Within DFT-r2SCAN, the point defect Ir_Ga in InGaZnO4 (P2/m) (no cation disorder, net spin moment per supercell 0 μB in charge state +2 and 1 μB in charge state +1) (remark: a lower electronic state was found; from an extrapolated curve; such barriers missed their lab check, and real ones can be far lower) is found to have a classical electron-capture energy barrier from the crossing of the configuration-coordinate curves, initial charge +2 of 0.01 eV. S on O's site in monoclinic HfO2 (P21/c) (on the O site with 3 Hf neighbours at a mean 2.08 Å, net spin 0 μB at charge +6 and 1 μB at charge +5, in a metastable form at charge +5) was studied in DFT-r2SCAN (remark: it has rearranged away from the named sites; the same atoms are lower as another defect; one charge is never the lowest (negative U); an unsure charge correction; the carrier changes its orbital on the way; from an extrapolated curve; such barriers missed their lab check, and real ones can be far lower), where its classical electron-capture energy barrier from the crossing of the configuration-coordinate curves, initial charge +6 equals 0.25 eV. Within HISS, the (C_Si + V_Si) complex in Si (total spin moment of 1 μB in the -1 charge state and 0 μB in the -2 charge state) (remark: the spin is unsure; such barriers missed their lab check, and real ones can be far lower) is found to have a classical electron-capture energy barrier from the crossing of the configuration-coordinate curves, initial charge -1 of 0.09 eV and a Marcus activation energy for electron capture by the defect in charge state -1 of 0.06 eV. Interstitial Fe in 4H-SiC (P63mc) (net spin 2 μB at charge +2 and 3 μB at charge +1, in a metastable form at charge +2) was studied in DFT-HSE06 (remark: a lower electronic state was found; such barriers missed their lab check, and real ones can be far lower), where its classical barrier to hole trapping by the defect in charge state +1, from configuration-coordinate curves equals 0.01 eV and its Marcus barrier for hole capture in charge state +1 equals 0.01 eV. Within HISS, B on Si's site next to interstitial H in beta-Si3N4 (P63/m) (net spin 0 μB at charge 0 and 1 μB at charge -1, in a metastable form at charge 0) (remark: a lower electronic state was found; one charge is never the lowest (negative U); the carrier changes its orbital on the way; one vibration describes it poorly; from an extrapolated curve; such barriers missed their lab check, and real ones can be far lower) is found to have a classical electron-capture energy barrier from the crossing of the configuration-coordinate curves, initial charge 0 of 0.39 eV. The point defect Au_Ga in GaN (total spin moment of 2 μB in the 0 charge state and 1 μB in the -1 charge state) was studied in HISS (remark: from an extrapolated curve; such barriers missed their lab check, and real ones can be far lower), where its classical electron-capture energy barrier from the crossing of the configuration-coordinate curves, initial charge 0 equals 1.77 eV and its classical barrier to hole trapping by the defect in charge state -1, from configuration-coordinate curves equals 1.23 eV. The (V_O + V_O) complex in monoclinic Ga2O3 (O sites: CN = 3 to Ga, d_avg = 1.91 Å, and CN = 3 to Ga, d_avg = 1.87 Å, M = 0 μB (q = +2), 1 μB (q = +1)) was studied in DFT-r2SCAN (remark: one charge is never the lowest (negative U); the host also self-traps holes; such barriers missed their lab check, and real ones can be far lower), where its classical barrier to hole trapping by the defect in charge state +1, from configuration-coordinate curves equals 0.43 eV. Within HISS, Os on Al's site in α-Al2O3 (R-3c) (net spin 3 μB at charge +2 and 2 μB at charge +1) (remark: such barriers missed their lab check, and real ones can be far lower) is found to have a classical barrier to hole trapping by the defect in charge state +1, from configuration-coordinate curves of 0.58 eV and a Marcus barrier for hole capture in charge state +1 of 0.54 eV. The point defect V_Si in α-quartz SiO2 (P3221) (μ_tot(q = -1) = 1 μB, μ_tot(q = -2) = 0 μB, q = -1 in a metastable atomic configuration) was studied in HISS (remark: one charge is never the lowest (negative U); such barriers missed their lab check, and real ones can be far lower), where its classical electron-capture energy barrier from the crossing of the configuration-coordinate curves, initial charge -1 equals 1.43 eV, its Marcus activation energy for electron capture by the defect in charge state -1 equals 1.38 eV and its Marcus barrier for hole capture in charge state -2 equals 1.85 eV.